Simulation summary

r2SCAN meta-GGA gives a (100)-oriented tetragonal Bi2Mg4N surface (space group I4/mmm) (6.5 Å thick layer) a density of states within about 0.2 eV of the Fermi level of 0.387 states/eV per atom.